First-principles data

2H-WS2, neutral tungsten-site vacancy (VW), tungsten-rich, 24 atoms/cell by PET-OMAD-S+D3(BJ) (machine-learned potential) → energy of formation 6.25 eV
MgHfN2(110) (space group I-42d, no. 122), 3.4-Å-thick slab by optB88-vdW → electron affinity χ 2.48 eV
Co2Al5 (space group P63/mmc), neutral Co interstitial, 28-atom cell, Co-rich by LDA (remark: doubtful: it includes the strain energy of another functional's geometry) → energy of formation 0.34 eV
CoSe (space group P4/nmm) by PBE+D3(BJ) → formation enthalpy -0.25 eV per atom [measured: CoSe (P63/mmc): formation enthalpy = -14.6 kcal/mol (298 K)]
wurtzite CdS (space group P63mc), (11-20) surface, 6.2 Å film by PBE0@PBE → calculated direct band gap 3.708 eV [measured: bulk CdS (P63mc): band gap = 2.42 eV (bulk)]
Heusler MnFe2Si by PBE → average electron speed at the Fermi level 1.352 10⁵ m/s, electron spin polarization in an energy window around E_F 98.09 %, largest atomic spin magnetic moment 2.652 μB
GeSb2SeTe3 (space group R3m, no. 160) by PET-OMat-S (machine-learned potential) (remark: doubtful: it includes the strain energy of another functional's geometry) → formation enthalpy -0.15 eV per atom
CdI2-type MgI2, free-standing 2D crystal, layer count 1 by GLLB-SC → calculated E_gap 6.24 eV
AgAl (space group R-3m), (11-20) surface, 10.4 Å film by PBE → E_vac − E_F 4.24 eV
In2GaAl3N6 (space group P31m, no. 157) by PBE → lattice parameter a 5.688 Å, lattice constant c 5.356 Å
Al3B5N8 (space group Cm, no. 8), germanium-on-aluminum substitution (GeAl) (site 1 of 3), site fraction 1/6 by r2SCAN (remark: doubtful) → ΔE_sub 4.65 eV
Y4Bi3Sb (space group Pm-3m, no. 221) by MACE-MPA-0 (machine-learned potential) → formation enthalpy -0.97 eV per atom
NbSiC2(11-20) (space group P6_3mc, no. 186), 8.0-Å-thick slab by PBE → D(E) averaged from about 0.2 eV below to about 0.2 eV above E_F 0.398 states/eV per atom
GeSiN2O(001) (space group P2_1, no. 4), 14.4-Å-thick slab by HSE06 → calculated E_gap 4.25 eV
TaTiSi2, thin film exposing the (100) face, film thickness ~10 Å, plane indexed on the ordered lattice, W replacing the outermost Ti atoms by LDA → E_vac − E_F 4.55 eV
ordered InSe0.5S0.5 (space group P3m1, no. 156), free-standing 2D crystal, 4 layers thick by revPBE+D3(BJ) (remark: doubtful) → electron affinity χ 4.29 eV
SrLiSn (space group P6_3/mmc, no. 194) by PBEsol → formation enthalpy -0.58 eV per atom
GeSb2Se2Te2 (space group R3m, no. 160) by HSE03 → calculated direct band gap 0.566 eV
ZrTa2C3 (space group P-3m1), B substituting for C (site 2 of 4), 1 in 18 by r2SCAN → D(E) averaged from about 0.4 eV below to about 0.4 eV above E_F 0.260 states/eV per atom
Bi2O2Se (space group I4/mmm, no. 139), lead-on-bismuth substitution (PbBi), Pb doping level: 5.56% by PBEsol → lattice parameter a 3.875 Å, lattice constant c 12.22 Å, average bond length at the dopant site (4 nearest neighbors) 2.440 Å, relative change in mean atomic volume 0.678 %
TiNiGeSi(100) (space group Pmn2_1, no. 31), 7.7-Å-thick slab by SevenNet-0 (machine-learned potential) → γ_surf 1.13 J m⁻²
Ni2SbPS6 (space group P31m), sheet, 1 layer by HSE06 → largest atomic spin magnetic moment 1.163 μB
Hf2Zr2Te4Se3S, free-standing 2D crystal by PBE → average nearest-neighbor distance 2.718 Å, thickness t measured between outermost atomic centres 3.750 Å, lattice parameter a 7.672 Å, unit-cell edge length b 13.37 Å, average distance from S to its 3 nearest neighbors 2.557 Å, average distance from Te to its 3 nearest neighbors 2.907 Å
SnTeSe, sheet by PET-MAD-S 1.6 (machine-learned potential) (remark: doubtful: the cell and its end members may not have kept one structure) → mixing enthalpy ΔH_mix with respect to SnTe2 and SnSe2 in the same 2D structure 13.96 meV atom⁻¹